Crystal	Symmetry	Method	Bulk modulus K [GPa]
La8Mg2Zn	C2/m	r2SCAN meta-GGA	32